We ran hybrid DFT (HSE06) on Na_i point defect near the SiO2-on-Si3N4 interface (1.6 Å into the amorphous SiO2 from interface 2, bonded to 3 O at charge +1) (remark: one site in one model; shallow levels aren't counted) and found that its stable charge across the gap of amorphous Si3N4 is 1 e.